Calculated properties

Formula	Space group	Case	Theory	Remark	Energy of substitution [eV]
BAlP2	P3m1	Sc substituting for Al, 1 in 9	MACE-MPA-0+D3(BJ) (machine-learned potential)	-	-0.1
TaNbW₂C₄	P3m1	Bi atom occupying a Nb lattice site, sublattice concentration 1/4	PBE	doubtful: it includes the strain energy of another functional's geometry	7.6